{"compound": "the reaction Ni(dmap)2(g) → Ni(s) + 3 C(s) + CO2(g) + N2(g) + 6 CH4(g)", "system": "dmap: 1-dimethylamino-2-propoxide", "method": "r2SCAN+rVV10//rev-vdW-DF2", "remark": "this method missed its lab check, putting depositions too far uphill", "electronic reaction energy [eV]": -3.03, "reaction free energy with each gas at 1 bar (200 °C) [eV]": -8.68, "reaction free energy with each gas at 1 bar (300 °C) [eV]": -9.73, "reaction free energy with each gas at 1 bar (400 °C) [eV]": -10.75}
{"compound": "ScF₃ (100) facet at its site of sixfold coordination", "system": "reaction Sc* + 3 F* + CO(g) → Sc vacancy + ScF3(CO)(g) at a top Sc atom (originally bonded to 6 F), lateral cell area of 1.62 nm²", "method": "HSE06-D3(BJ)//r2SCAN+rVV10", "remark": "not checked against measurements; includes a rearrangement of the surface; the vacancy's form may be peculiar to r2SCAN+rVV10", "overall reaction energy per atom removed [eV]": 4.49}
{"compound": "Ruddlesden-Popper form of Ba₄Hf₃O₁₀", "system": "(001) film at -2% biaxial strain, space group Cmce, the ideal Ruddlesden-Popper cell's axes a ≤ b, single domain at 0 K and fixed strain", "method": "r2SCAN+rVV10 with PBEsol's Born charges and ε∞", "remark": "not checked against measurements", "permittivity between fields of ±1 MV/cm (normal to the film)": 27.2, "polarization induced by 1 MV/cm (normal to the film) [μC/cm²]": 2.32, "energy density stored at 1 MV/cm (normal to the film) [J/cm³]": 1.16}
{"compound": "amorphous Hf₂Si₂O₅N₂ network", "system": "reaction Si-O + HCl → Si-Cl + H-O of one molecule with one Si-O bond, single site chosen for a low-energy transition state: bond length 1.61 Å, Si under attack with 3 O and 1 N neighbors, departing O with 2 Si neighbors and a bond angle of 176°", "method": "PBE0-D3(BJ) on r2SCAN+rVV10 geometries", "remark": "not checked against measurements; a learned potential made the glass; the search is unsure in glasses with a metal", "energy of the molecule beside the bond before it reacts (relative to the free gas and the empty glass) [eV]": 0.14}
{"compound": "reaction MoBr₄* → MoBr₃* + Br* on Si-terminated Mo₃Si(110) precovered with 7.4 CH₃ per nm²", "system": "simulation cell of 1.35 nm² in the surface plane", "method": "rev-vdW-DF2", "remark": "this method missed its lab check on clean surfaces' barriers; the layer has a lower arrangement that the search missed; the barrier may be far too high, as the top wasn't joined to the reactant; no saddle, as the path falls straight to the products", "energy of the proposed path's top above the adsorbed reactant [eV]": 0.60}
{"compound": "the reaction Al(CH3CH(CH2)CH3)3(g) + 1/2 [Cu(iPr-amd)]2(g) → CuAl(s) + HiPr-amd(g) + 3 CH3C(CH2)CH3(g) + H2(g)", "system": "HiPr-amd: N,N'-diisopropylacetamidine, iPr-amd: N,N'-diisopropylacetamidinate", "method": "ωB97M(2) with measured sublimation enthalpies and rev-vdW-DF2's formation energy of the solid", "remark": "the same calculation in ωB97M-V missed its lab check", "reaction enthalpy at 298 K [eV]": 1.40}
{"compound": "diffusion of the interstitial H along the Σ5 (210)[001] symmetric tilt grain boundary in diamond-cubic Si", "system": "net charge -1 e", "method": "r2SCAN", "remark": "not checked against measurements; no finite-size charge correction; a filled level lies in the conduction band, so the defect's own charge may not be the cell's", "migration barrier (along [1-20]) [eV]": 0.99, "migration barrier in the easiest direction minus the bulk's [eV]": 0.33}
{"compound": "α-bismuth selenide", "system": "calcium substitutional on bismuth, chemical potentials referenced to the elemental phases", "method": "r2SCAN+rVV10 with HSE06 band edges", "remark": "not checked against measurements", "formation energy with Fermi level in mid gap [eV]": -3.22, "most stable charge with Fermi level in mid gap [e]": -1}
{"compound": "hydroxylated α-Al2O3(0001), with 15.3 bridging OH per nm²", "system": "band of the O-H stretch of hydrogen-bonded OH bonded to two Al and Hf (2 modes per cell) at the reacting site after the step O-H* + HfBr4 → O-HfBr3* + HBr, 1.4 nm² cell", "method": "r2SCAN+rVV10", "remark": "such values missed their lab check in r2SCAN+rVV10; the product may have lower forms", "harmonic wavenumber of the band's lowest mode [cm-1]": 3354, "harmonic wavenumber of the band's highest mode [cm-1]": 3389, "harmonic wavenumber (as seen by a field normal to the surface) [cm-1]": 3374, "harmonic wavenumber (as seen by a field parallel to the surface) [cm-1]": 3369}
{"compound": "cubic cobalt (Co)", "space_group": "Fm3̄m, cubic", "system": "Al solute atom at the (111) surface, vicinal (332) face without reconstruction, 11.3 Å terraces separated by close-packed B ledges (triangular microfacets), one Al solute per 7.3 Å of ledge, incorporated in place of an edge Co atom", "method": "PBEsol", "remark": "converged only to about 0.04 eV", "change in the work function from the clean surface's [eV]": 0.00}
{"compound": "HfZrO4", "space_group": "Pc", "system": "Al on Hf's site next to Si on Hf's site, polar orthorhombic phase, Hf and Zr in alternate (001) planes, charge -1", "method": "r2SCAN", "Bader charge of O (one atom 0.8 Å from the defect's centre) [e]": -1.58, "Bader charge of O (one atom 2.0 Å from the defect's centre) [e]": -1.50, "Bader charge of O (mean over 2 atoms 2.3 Å from the defect's centre) [e]": -1.42, "Bader charge of O (one atom 2.6 Å from the defect's centre) [e]": -1.52, "Bader charge of O (one atom 2.8 Å from the defect's centre, the 3rd highest in value of 3 sorts there) [e]": -1.51, "Bader charge of O (one atom 2.8 Å from the defect's centre, the 2nd highest in value of 3 sorts there) [e]": -1.39}
{"compound": "substitutional B on the Zr site in amorphous Ni₅₀Zr₅₀", "system": "unweighted average over sites", "method": "r2SCAN", "remark": "a learned potential made the glass", "Bader charge of B [e]": -0.74, "Bader volume of B [Å³]": 10.8, "magnetic moment of B [μB]": 0, "distance from B to its nearest atom [Å]": 1.95}
{"compound": "bare RuAl(110) surface", "system": "C atom (bonded to H and 2 C, and to Ru of the surface; one of 2 alike) of intact adsorbed RuCp2, adsorbate coverage of 1.00 per nm²", "method": "r2SCAN ΔSCF on r2SCAN+rVV10 geometries", "remark": "not checked against measurements; partly dissociated, with a bond stretched by over 18%; at best metastable, as a reacted form is lower", "core-level C 1s binding-energy shift (relative to C bonded to H, 2 C and Ru in gaseous RuCp2, after adding the adsorbate-free surface's work function) [eV]": -1.46, "initial-state part of the C 1s shift (relative to C bonded to H, 2 C and Ru in gaseous RuCp2, after adding the adsorbate-free surface's work function) [eV]": 1.17, "final-state (screening) part of the C 1s shift (relative to C bonded to H, 2 C and Ru in gaseous RuCp2, after adding the adsorbate-free surface's work function) [eV]": -2.63}
{"compound": "amorphous Al₂O₃ film on amorphous InGa₃Zn₂O₈", "system": "O atom (bonded to 1 O at 1.48 Å and 2 In at 2.07 to 2.44 Å; 2.8 Å from the defect's centre; 5.8 Å into the amorphous InGa3Zn2O8 from the other interface) at interstitial O (charge 0; 6.4 Å into the amorphous InGa3Zn2O8 from the interface) in a stack", "method": "HSE06", "remark": "one small model of the interface; includes a wider rearrangement of the stack; atoms move off their sites", "intrinsic-atomic-orbital (IAO) charge of O (ground state) [e]": -0.46}
{"compound": "cubic gallium arsenide (GaAs)", "space_group": "F4̄3m, cubic", "system": "Ga vacancy at the Ga-type core of a perfect 60-degree dislocation, Burgers vector 1/2⟨110⟩, line along ⟨110⟩, glide plane (111), core structure: glide set, with a 5/7 ring and a single period, one defect per 16.0 Å of line", "method": "r2SCAN", "remark": "this method missed its lab check in Si; includes the potential of a charged line, which depends on the cell", "binding energy to the dislocation (positive if they attract, Fermi level 0.16 eV above the valence band) [eV]": 2.52, "binding energy to the dislocation (positive if they attract, Fermi level 0.72 eV above the valence band) [eV]": 1.86}
{"compound": "Al2Sc", "space_group": "Fd-3m", "system": "free-standing 0.36 nm thick (110) film, 3 atomic layers, both faces Al-terminated, 300 K, current along [1-10]", "method": "r2SCAN", "remark": "not checked against measurements; magnetic here, unlike the bulk, perhaps spuriously", "ballistic conductance per width [G₀/nm]": 2.82, "ballistic conductance per cross-sectional area [×10¹⁵ S/m²]": 0.612, "ratio to the bulk's ballistic conductance per area": 1.13, "ratio to the bulk's conductivity (at the same constant relaxation time)": 1.24, "share of the ballistic conductance in the majority spin channel [%]": 52}
{"compound": "aluminum nitride (AlN)", "system": "pair made of a hafnium substitutional on aluminum and a zinc substitutional on aluminum, charge state +1, total spin 1/2, point group approx. Cs", "method": "PBEsol on HSE06 geometries", "net spin on all the Al atoms [electrons]": 0.02, "net spin on all the Hf atoms [electrons]": 0.00, "net spin on all the N atoms [electrons]": 0.92, "net spin on all the Zn atoms [electrons]": 0.06}
{"compound": "bixbyite In2O3", "space_group": "Ia-3", "system": "interstitial N, charge +3, no free-carrier scattering, 1e20 defects/cm³", "method": "HSE06 (partly with r2SCAN force constants) + T-matrix and Boltzmann transport", "remark": "the same calculation in r2SCAN missed its lab check on dopants that give free carriers; the defect's scattering is probably a little low; rough, as an atom is too loosely held to be harmonic", "lattice thermal conductivity at 300 K (free paths limited by boundaries to 20 nm) [W/(m K)]": 3.13, "lattice thermal conductivity at 300 K (free paths limited by boundaries to 100 nm) [W/(m K)]": 4.73, "lattice thermal conductivity at 300 K (free paths limited by boundaries to 1000 nm) [W/(m K)]": 7.57}
{"compound": "hexagonal niobium nitride (NbN)", "space_group": "P6̄m2, hexagonal", "system": "migration of the iron interstitial", "method": "r2SCAN", "Bader charge of Fe (in the lowest state) [e]": -0.16, "magnetic moment of Fe (in the lowest state) [μB]": 0.67, "relaxation volume (in the lowest state) [Å³]": 14.2, "shortest Fe-N distance (in the lowest state) [Å]": 1.80, "shortest Fe-Nb distance (in the lowest state) [Å]": 2.31}
{"compound": "silylation channel of the gas-phase SnCl₂ + Si₂Cl₆ reaction leading to Sn(SiCl₃)Cl + SiCl₄", "method": "transition-state theory with Eckart tunneling on ωB97M-V//ωB97X-D3(BJ)", "remark": "not checked against measurements", "log10 of the rate constant in cm³ molecule⁻¹ s⁻¹ (100 °C, high-pressure limit)": -33.0, "log10 of the rate constant in cm³ molecule⁻¹ s⁻¹ (200 °C, high-pressure limit)": -29.3, "log10 of the rate constant in cm³ molecule⁻¹ s⁻¹ (300 °C, high-pressure limit)": -26.9, "log10 of the rate constant in cm³ molecule⁻¹ s⁻¹ (400 °C, high-pressure limit)": -25.1}
{"compound": "Al(111) surface, no adsorbates or surface termination groups", "system": "reaction TiCl3* → TiCl2* + Cl* (further dissociation; following TiCl4 → TiCl3* + Cl*; the grafted Ti is bonded to three Al of the surface), 1.10 nm² slab cell", "method": "transition-state theory on RPBE//r2SCAN+rVV10", "remark": "not checked against measurements; a lower path may exist", "log10 of the rate constant of crossing the barrier in s⁻¹ (from the start of the path, 100 °C)": 6.2, "log10 of the rate constant of crossing the barrier in s⁻¹ (from the start of the path, 200 °C)": 7.6, "log10 of the rate constant of crossing the barrier in s⁻¹ (from the start of the path, 300 °C)": 8.4, "log10 of the rate constant of crossing the barrier in s⁻¹ (from the start of the path, 400 °C)": 9.1}
{"compound": "C interstitial at the Σ3(111)[11̄0] symmetric tilt boundary in CaF2-type NiSi₂", "system": "area per solute atom of 0.88 nm²", "method": "RPBE", "remark": "not checked against measurements", "segregation energy from an interstitial site in bulk NiSi2 (negative if bound) (most stable site) [eV]": -1.21}
{"compound": "monoclinic hafnium oxide", "space_group": "P2₁/c, monoclinic", "system": "technetium substitutional on hafnium, charge +1, spin 1, about C1 symmetry, nucleus: O with 1 Tc at 1.99 Å and 2 Hf at 2.09 Å, 1.99 Å from the atom with the most spin", "method": "HSE06", "principal ¹⁷O hyperfine value (smallest in size) [MHz]": -1.43, "principal ¹⁷O hyperfine value (middle in size) [MHz]": 2.50, "principal ¹⁷O hyperfine value (largest in size) [MHz]": -8.66, "core-polarization part of the isotropic ¹⁷O hyperfine coupling [MHz]": 1.47}
{"compound": "the aqueous equilibrium [NbO(C2H3O2)(OH)2(H2O)2] ⇌ [NbO(C2H3O2)(OH)3(H2O)]⁻ + H⁺", "system": "ligand, in any protonation state: acetate", "method": "r2SCAN-D4/SMD//B3LYP-D4 with no outer waters and a literature proton hydration energy", "remark": "the same calculation in ωB97M-V/SMD missed its lab check; the method's mean absolute error on like measurements is 4.0 log units", "pKa at 25 °C": 4.3}
{"compound": "substitutional P on the W site in amorphous W₆₄B₂₀N₁₆", "system": "unweighted average over sites", "method": "r2SCAN", "remark": "not checked against measurements; a learned potential made the glass", "substitution energy (against bulk P and bulk W) [eV]": 0.68}
{"compound": "amorphous InGaZnO4", "system": "In atom (neighbours O at 2.04, 2.13, 2.13, 2.16, 2.28 and 2.65 Å; nearest metal Ga at 2.93 Å; 6.49 Å from the defect) at an O vacancy holding one H (charge 0; as H on metal; the missing O was bonded to 3 In and 1 Zn; nearest metals Zn at 1.8 Å, In at 2.2 Å, In at 2.4 Å, In at 2.6 Å and Zn at 3.0 Å)", "method": "r2SCAN", "remark": "a learned potential made the glass; it may ionize in a larger cell; this form is never the stable one in HSE06", "net s spin on the atom (in its PAW sphere) [electrons]": 0.002, "net p spin on the atom (in its PAW sphere) [electrons]": 0.001, "net d spin on the atom (in its PAW sphere) [electrons]": 0.000}
{"compound": "additional indium atom in the amorphous Zn₂SiO₄ matrix", "system": "charge q = +3, average of all cells", "method": "DD-PBE0 on r2SCAN geometries", "remark": "not checked against measurements; a learned potential made the glass; a lower path may be missing", "barrier to migrate 10 Å from its lowest site [eV]": 3.10}
{"compound": "Si₀.₅Ge₀.₅(100)-(2×1):Cl surface with one Cl bonded to each dimer atom", "system": "one impact of a neutral 50 eV Kr atom, normal incidence, impact parameter 0.53 Å to Cl (2.0 Å above the top) and 1.22 Å to Ge (at the top), slab at 0 K, depths below the host's highest atom, negative above it", "method": "r2SCAN molecular dynamics", "remark": "one trajectory, not a mean", "gain in potential energy (at 459.1 fs) [eV]": 18.30, "gain in potential energy (at 543.1 fs) [eV]": 17.85}
{"compound": "bare W(110)", "system": "Si atom (in Cl3Si; bonded to 3 Cl, and to 3 W of the surface) of the adsorbed product of the step SiCl4 → SiCl3* + Cl*, coverage 0.88 per nm²", "method": "RPBE ΔSCF on r2SCAN+rVV10 geometries", "remark": "not checked against measurements; the product may have lower forms", "core-level Si 2p3/2 binding-energy shift (relative to Si bonded to 4 Cl in gaseous SiCl4, after adding the adsorbate-free surface's work function) [eV]": -3.98}
{"compound": "vacant O site near the interface of orthorhombic-phase HfO₂(100) on amorphous SiO₂", "system": "4.5 Å into orthorhombic HfO₂ from interface 2, site bonded to 3 Hf", "method": "r2SCAN", "remark": "one site in one model; the same calculation in HSE06 missed its lab check", "transition level above valence band of orthorhombic HfO2 (+2/+1) [eV]": 2.75, "transition level above valence band of orthorhombic HfO2 (+1/0) [eV]": 3.30, "transition level above valence band of orthorhombic HfO2 (0/-2) [eV]": 4.50}
{"compound": "wurtzite CdS", "space_group": "P63mc", "system": "interstitial Pt", "method": "r2SCAN+rVV10", "distance from the Pt atom to its nearest neighbour, S (charge +2) [Å]": 2.43}
{"compound": "Hf₀.₅Zr₀.₅O₂ (polar orthorhombic, No. 29) doped with Sc on 3.12% of cation sites and F on 1.56% of anion sites", "system": "at zero stress, one Zr₁₆Hf₁₅ScO₆₃F SQS realization, spatially uniform switching, roles of polar and spacer layers exchanged", "method": "PBEsol", "remark": "the same calculation in r2SCAN+rVV10 missed its lab check; another path to the same state is lower; real films switch at far lower fields", "intrinsic coercive field from the path's steepest slope (forward) [MV/cm]": 17.0, "intrinsic coercive field from the path's steepest slope (backward) [MV/cm]": 15.0}